DFT results

Within r2SCAN+rVV10, the reaction 1/2 S2(g) → S(surface) on S/Nb(110) with 1.1 S atoms nm⁻² adsorbed on the originally clean surface (0.92 nm² supercell) (remark: this method missed its lab check) is found to have a mean reaction energy (from zero up to this coverage) of -4.43 eV.